DFT results

| Compound | Symmetry | System | Method | Remark | Result |
|---|---|---|---|---|---|
| gas-phase protolysis MoO2Br2 + (CH3)3CNH2 → MoO2((CH3)3CNH)Br + HBr | - | - | ωB97M-V//ωB97X-D3(BJ) | this method missed its lab check on activation energies | H(TS) − H(separated reactants) at 298 K on the singlet (S = 0) surface 37.3 kJ/mol |
| adsorbed CH3OH on Mo(111) | - | - | r²SCAN+rVV10//rev-vdW-DF2 | the same calculation in rev-vdW-DF2 missed its lab check on binding energies | ΔG of adsorption at 200 °C and a pressure of 10 Pa, harmonic adsorbate model 0.13 eV; ΔG of adsorption at 300 °C and a pressure of 10 Pa, harmonic adsorbate model 0.36 eV; ΔG of adsorption at 400 °C and a pressure of 10 Pa, harmonic adsorbate model 0.58 eV |
| the reaction Rh(Cp)* + O* → Rh* + cyclo[CH(O)CHCHCHCH]* on Rh(111) | - | - | harmonic transition-state theory on RPBE//rev-vdW-DF2 | the saddle is only one stage's, and another may be higher; DFT didn't follow the whole path | log10 of the forward reaction rate per site in s⁻¹ at unit coverages and 200 °C -16.3; log10 of the forward reaction rate per site in s⁻¹ at unit coverages and 300 °C -11.4; log10 of the forward reaction rate per site in s⁻¹ at unit coverages and 400 °C -7.9; log10 of the site-normalized backward rate constant in s⁻¹ at unit coverages, 300 °C 4.2 |
| gaseous BH(NMe2)2 | - | name: bis(dimethylamino)borane | ωB97M-V//ωB97X-D3(BJ) | not checked against measurements | adiabatic ionisation potential (AIP) 7.71 eV |
| reaction Co(iPr-dad)2* → Co(CH3CH(CH3)NCHCNCH(CH3)CH3)(iPr-dad)* + H* on Co/Si-terminated CoSi(100) | - | iPr-dad: 1,4-diisopropyl-1,4-diazabutadiene | harmonic transition-state theory on r²SCAN+rVV10//rev-vdW-DF2 | the same calculation in rev-vdW-DF2 missed its lab check on barriers; the energy of spin polarization is rev-vdW-DF2's; an adsorbed state has a lower form, perhaps behind a barrier; the slab's lower magnetic state isn't used | log₁₀ of the forward rate constant k_f (s⁻¹) at 200 °C 5.7; log₁₀ of the forward rate constant k_f (s⁻¹) at 300 °C 7.4; log₁₀ of the forward rate constant k_f (s⁻¹) at 400 °C 8.6 |
| Si vacancy near the interface of SiO2 on 4H-SiC(11-20) | - | interface 2, 5.3 Å deep in SiC (4H polytype), site with C coordination number 4 | HSE06 hybrid DFT | one site in one model; this method missed its lab check | vertical transition level for charge -1 to -2 above the VBM of 4H-SiC 2.77 eV; structural relaxation energy after vertical charging, q = -1 to q = -2 0.38 eV; vertical transition level for charge -2 to -1 above the VBM of 4H-SiC 2.03 eV; structural relaxation energy after vertical charging, q = -2 to q = -1 0.35 eV; ΔQ (-1/-2) 1.0 amu^½ Å |
| isolated slab with 5 metal-atom layers built from bulk P21/c Hf0.5Zr0.5O2 in the (-111) orientation | - | hafnium planes alternating with zirconium planes, each surface carrying 2 NH in place of 2 O per 44 Å² cell | r²SCAN+rVV10 | not checked against measurements | effective coordination number (ECoN) of cation layer 1, counted from the surface (average of the two surfaces) 6.0; effective coordination number (ECoN) of cation layer 2, counted from the surface (average of the two surfaces) 6.8; effective coordination number (ECoN) of cation layer 3, counted from the surface (average of the two surfaces) 6.7 |
| non-crystalline La2O3 layer over a non-crystalline SiO2 underlayer | - | O atom (bonded to 4 La at 2.31 to 2.96 Å; 5.3 Å into the amorphous La2O3 from the interface) in a stack | HSE06 hybrid DFT | one small model of the interface | IAO atomic charge of oxygen in the electronic ground state -0.77 e |
| an In vacancy with added H near the interface of amorphous HfO2 on amorphous In2O3 | - | 3.0 Å into the amorphous In2O3 from interface 1 | TASK | one site in one model; a metastable level in HSE06; the glass itself may hold the carrier; includes a wider rearrangement of the stack; the same calculation in HSE06 missed its lab check | E(0/-1) − E_V, with E_V of amorphous In2O3 0.32 eV |
| Ni1 P1 Pd1 | P-62m, no. 189 | geometry optimized at the r²SCAN level | r²SCAN + SOC + Boltzmann transport with a constant mean free path | the same calculation in r2SCAN missed its lab check; a component's sign depends on the scattering that is assumed | ordinary low-field Hall coefficient R_H for B ∥ a at 295 K (negative for electrons) 1.13 ×10⁻¹⁰ m³/C; ordinary Hall coefficient R_0 in the low-field limit (T = 295 K, H ∥ c, negative for electrons) 1.23 ×10⁻¹⁰ m³/C; directionally averaged low-field Hall coefficient R_0 at T = 295 K 1.16 ×10⁻¹⁰ m³/C |
| the reaction CH2NH* → CH2N* + H* on Si-terminated hexagonal MoSi2(10-11) | - | - | RPBE//rev-vdW-DF2 | not checked against measurements | energy change of the surface reaction, each species adsorbed on its own 0.37 eV |
| gas-phase abstraction Ru(cymene)(chd) + OH → Ru(cyclo[C(C(CH3)2)CHCHC(CH3)CHCH])(chd) + H2O | - | chd: 1,3-cyclohexadiene, cymene: p-cymene | PW6B95-D3(BJ)//ωB97X-D3(BJ) | the same calculation in ωB97M-V missed its lab check on activation energies | H(TS) − H(separated reactants) at 298 K on the doublet (S = 1/2) surface -50.8 kJ/mol |
| the aqueous cleavage of the Si-N bond of Si(NHSiH3)2(OH)-NHSiH3 (a cluster model of silicon nitride) by water (helped by ethylenediamine) | - | 3 further explicit waters, etchant at 1 mol/L, associative path | ωB97M-V/SMD//B3LYP-D4 | this method missed its lab check | electronic energy of the reactant complex relative to the isolated reactants -53.0 kJ/mol; ΔE‡_el (separated reactants → TS1, Si-O bond formation) -14.5 kJ/mol; electronic energy of INT1 (adduct) relative to the isolated reactants -21.3 kJ/mol; E_el(TS2, H transfer) − E_el(separated reactants) -20.5 kJ/mol; ΔE_el(separated reactants → adduct IM2) -41.8 kJ/mol; electronic energy of the hydrogen-transfer transition state (TS3) referenced to the infinitely separated reactants -10.7 kJ/mol |
| reaction 2 Ni(CH2CHCH2)Cp(g) + 1/2 Si2Cl6(g) + 7/2 H2(g) → Ni2Si(s) + 2 CpH(g) + 2 CH3CHCH2(g) + 3 HCl(g) | - | - | CCSD(T) with measured sublimation enthalpies and rev-vdW-DF2's formation energy of the solid | - | ΔH_rxn(298 K) -0.58 eV |
| zirconium vacancy on the silicon/zirconium-terminated (001) face of C49-type ZrSi2 | - | ideal bulk termination | r²SCAN + transition-state theory with r²SCAN vibrations | this method missed its lab check on pure metals' adatoms; its lowest form is Si vacancy plus Si on Zr's site; a lower path may exist; a lower form of the defect may exist; may not be converged with the cell's size; this ideal face wouldn't be stable in equilibrium; an unusually large prefactor, for which the harmonic approximation is untested | log10 of the defect diffusion coefficient along [100] in cm²/s at 300 °C -20.9; log10(δD_s / cm³ s⁻¹) at 100 °C along [100], stoichiometric crystal -43.5; log10(δD_s / cm³ s⁻¹) at 300 °C along [100], stoichiometric crystal -31.0; log10(δD_s / cm³ s⁻¹) at 400 °C along [100], stoichiometric crystal -27.5 |
| formation of Ru(NH2)2(CO)3 from Ru(CO)3 and N2H4 by gas-phase oxidative addition | - | - | ωB97X-D3(BJ) | - | entropy of reaction at 298 K and 1 bar -171.0 J/(mol K); ΔZPE of reaction -0.3 kJ/mol |